DFT results

r2SCAN, for the best-conducting or the mean polarisation gives BaNb5O8 [P4/m, No. 83] a threshold energy for interband transitions to give ε″ = 1 (most conductive or averaged polarisation) of 0.60 eV.

r2SCAN predicts that TlSbO3 [Fd-3m, No. 227] has a calculated smallest direct gap of 0.95 eV.

r2SCAN+rVV10 predicts that K5BP2Cl2 [Cmmm, No. 65] has an E_form of -1.19 eV per atom.

r2SCAN predicts that CuSiPS [Pca21] has a mass per unit volume of 3.63 g/cm3, an energy relative to the most stable decomposition products of -13 meV per atom and a cohesive energy Ec of 4.15 eV per atom.

r2SCAN predicts that Y2Cu [Pnma, No. 62] has a density of states at the Fermi level of 0.801 per eV per atom.

PBEsol predicts that Be2ZnP2 [P-3m1] has an electrical resistivity at 300 K of 34.7 μΩ-cm.

HSE06 gives CuGa2Ge2P5 [C2] a calculated electronic band gap of 1.48 eV.

r2SCAN gives ScCu2Al [Fm-3m, No. 225] a logarithmically averaged phonon energy ħω_log of 15.3 meV and a λ⟨ω²⟩ (r2SCAN) of 131 meV².

HSE06 predicts that Ba2Ag2O [Ibam, No. 72] has a total magnetic moment per atom of 0.00 μ_B/atom.

r2SCAN+rVV10 gives ordered Ga0.2Al0.8Sb [Imm2, No. 44] a mass per unit volume of 4.50 g/cm3, an energy relative to the most stable decomposition products of 2 meV per atom and a cohesive energy Ec of 3.43 eV per atom.

PBEsol gives Y3AsS2 [P-3m1, No. 164] an average volume per atom of 21.5 Å3/atom.

HSE06 gives AgAlSn2P4 [I-4, No. 82] a calculated smallest direct gap of 1.25 eV.